Calculated properties

compound & case & method & remark & result \\
\hline
carbon substituting for a single silicon atom 3.1 Å beneath the nickel-terminated (100) surface of delta-Ni$_2$Si & axis convention b < a < c & r²SCAN+rVV10 on rescaled rev-vdW-DF2 geometries & the same calculation in rev-vdW-DF2 missed its lab check on pure metals; the clean slab may be magnetic & ΔE$_f$(C_Si) vs. CH$_4$(g) − 2 H$_2$(g) and solid Si 4.57 eV \\
one Al atom filling a single Ni vacancy 3.8 Å beneath the Si-terminated (111) facet of NiSi$_2$ & - & rev-vdW-DF2 & this method missed its lab check on pure metals; metastable, as a structure with a displaced host atom lies lower & formation energy of substitutional Al on the Ni site, referenced to solid Al and ferromagnetic solid Ni 2.84 eV \\
Ag at an Ta site in a-Ru$_{50}$Ta$_{50}$ & unweighted average over sites & RPBE on r²SCAN geometries & not checked against measurements; a learned potential made the glass; only 2 sites gave a value & site-substitution energy against elemental bulk Ag and Ta 1.39 eV \\
W(100) slab with a single Mg-for-W substitution at 1.5 Å depth & - & rev-vdW-DF2 & this method missed its lab check on pure metals & Mg_W defect formation energy with chemical potentials from solid Mg and solid W 1.44 eV; energy of segregation from the corresponding site 4.6 Å deep to this site (negative if favorable) -0.21 eV \\
Ge_Al defect 5.5 Å beneath the Al-terminated (110) surface of γ-TiAl & Miller indices refer to the four-atom cell & rev-vdW-DF2 & this method missed its lab check on pure metals & Ge_Al defect formation energy with chemical potentials from solid Ge and solid Al -0.28 eV \\
Hf in place of one Mo atom 1.7 Å below the Si-terminated hexagonal MoSi2(10-11) surface & - & BEEF-vdW on rescaled rev-vdW-DF2 geometries & the same calculation in rev-vdW-DF2 missed its lab check on pure metals & Hf_Mo defect formation energy with chemical potentials from solid Hf and solid Mo -0.26 eV; energy of segregation from the corresponding site 4.6 Å deep to this site (negative if favorable) -0.57 eV \\
Si-terminated MnP-type RhSi(011) with one Si atom replaced by Zn at a depth of 4.2 Å & axis convention b < a < c & BEEF-vdW on rescaled rev-vdW-DF2 geometries & the same calculation in rev-vdW-DF2 missed its lab check on pure metals & Zn_Si defect formation energy with chemical potentials from solid Zn and solid Si 1.43 eV \\
Sn in place of one Ta atom 3.3 Å below the Si-terminated TaSi2(10-12) surface & - & BEEF-vdW on rescaled rev-vdW-DF2 geometries & the same calculation in rev-vdW-DF2 missed its lab check on pure metals; metastable, as a structure with a displaced host atom lies lower & E$_{sub}$ (Sn replacing Ta, solid α-Sn and solid Ta references) 4.41 eV \\